DFT results

[BLYP] Co₃Mn₃S₈ (R-3m), +2.4% biaxial strain parallel to (0001), zero out-of-plane strain: net magnetic moment = 0.4 μB/atom
[rev-vdW-DF2] manganese(II) chloride (MnCl₂) (P-3m1), fixed NiCl₂ cell: net magnetic moment = 1.7 μB/atom
[LAK] Mn3SO6 (R3): net magnetic moment = 0.5 μB/atom
[r2SCAN meta-GGA] MoO₆Pb₂Ti (Fm-3m) (remark: doubtful): net magnetic moment = 0.2 μB/atom
[PBE+U] Mg3FeNi8O16 (R3m): net magnetic moment = 0.5 μB/atom
[DFT (PBEsol)] NdO₃V (Pm-3m), external pressure of 3 GPa: net magnetic moment = 0.7 μB/atom
[r2SCAN meta-GGA] CrMg₂Mn₂O₈ (Pmn2₁): net magnetic moment = 0.6 μB/atom
[PBE+U] Gd2TlP2 (Cmc21): net magnetic moment = 3.0 μB/atom
[revTPSS] Fe₂NiPt (Pmmm), fixed Ru₂PtNi cell: net magnetic moment = 1.7 μB/atom
[rSCAN] CrFePdPt (Pmm2), fixed CrFePtNi cell: net magnetic moment = 0.0 μB/atom
[rev-vdW-DF2] MoSe₂Te₂V (P3m1), biaxially strained by +1.5% in the (0001) plane: net magnetic moment = 0.1 μB/atom
[DFT (PBE)] Ba₂Br₂CoS₂ (I4/mmm), opposite spins on successive (110) layers (remark: doubtful): net magnetic moment = 0.0 μB/atom
[DFT (PBEsol)] MnCoPt6 (R-3m): net magnetic moment = 0.8 μB/atom
[DFT (PBEsol)] BaEuZr2O6 (P4/mmm): net magnetic moment = 0.7 μB/atom
[AM05] NiAs-type chromium antimonide, Pnma starting geometry: net magnetic moment = 1.4 μB/atom
[DFT (PBE)] Co₄TaV (F-43m), fixed TaNbCo₄ cell (remark: doubtful): net magnetic moment = 0.2 μB/atom